Simulation summary

According to DFT (PBE), Ni8PI (P-4) has a formation energy of 0.09 eV per atom.

At the PET-OMat-S (machine-learned potential) level, NiRu3Si8 (R-3m) shows a formation energy of -0.32 eV per atom.

At the PET-OMat-S (machine-learned potential) level, Hf2RuNiSi2 (R-3m) shows a formation energy of -0.35 eV per atom.

According to r2SCAN meta-GGA, ScCsI4 (Cmmm) has a formation energy of -1.64 eV per atom.

At the DFT (PBEsol) level, Co4NbTi (F-43m) shows a formation energy of -0.28 eV per atom.

According to r2SCAN meta-GGA, Fe4NbY (F-43m) (remark: doubtful: it includes the strain energy of another functional's geometry) has a formation energy of 0.08 eV per atom.

At the PET-OMat-S (machine-learned potential) level, In2AgLiSe4 (I-4) shows a formation energy of -0.66 eV per atom.

According to DFT-LDA, Mo4SSeTe6 (P3m1) (remark: doubtful: it includes the strain energy of another functional's geometry) has a formation energy of -0.41 eV per atom.

According to DFT (PBEsol), Hf2ZrSiO8 (Pm) has a formation energy of -3.29 eV per atom.

At the PET-OMAD-S (machine-learned potential) level, a 2D sheet of MoTiSe2Te2 shows a formation energy of -0.59 eV per atom.

At the r2SCAN meta-GGA level, RhFe3N (Pm-3m) (remark: doubtful) shows a formation energy of -0.14 eV per atom.

According to rev-vdW-DF2, Ge4SSe2Te (Pm) has a formation energy of -0.22 eV per atom.

At the PET-MAD-S 1.6 (machine-learned potential) level, AlCuSSe (R3m) shows a formation energy of -0.80 eV per atom.

According to PET-OMat-S (machine-learned potential), Al3Ti2 (R-3m) has a formation energy of -0.18 eV per atom.

According to PBE+D3(BJ), AuInBr4 (R-3m) has a formation energy of -0.49 eV per atom.

At the PET-OMat-S (machine-learned potential) level, manganese tetraphosphide (MnP4) (I4/mmm) (initially I4/mmm) (remark: not the ground state) shows a formation energy of 0.16 eV per atom.

According to DFT (PBEsol), δ-SbNi3 has a formation energy of -0.20 eV per atom. In the lab, it shows a formation enthalpy of -75.3 kJ/mol, or -0.195 eV/atom (δ).

According to DFT (PBE), Pb2TeS (P4/mmm) has a formation energy of -0.39 eV per atom.

At the SCAN level, VW2CN2 (P3m1) (remark: doubtful: it includes the strain energy of another functional's geometry) shows a formation energy of -0.49 eV per atom.

At the MACE-MPA-0 (machine-learned potential) level, Sn2Au3Co3 (Amm2) shows a formation energy of 0.15 eV per atom.

According to SevenNet-0 (machine-learned potential), Hf2SrBaO6 (Fm-3m) has a formation energy of -3.41 eV per atom.

According to rSCAN, Sn6Cu5Pd (P-3m1) (remark: doubtful: it includes the strain energy of another functional's geometry) has a formation energy of -0.07 eV per atom.

At the DFT (PBE) level, NaScTi2O6 (I-42m) shows a formation energy of -2.91 eV per atom.

According to SCAN, PtS (P42/mmc) has a formation energy of -0.59 eV per atom. Measurements on it find a formation enthalpy of -81.6 kJ/mol (cooperite).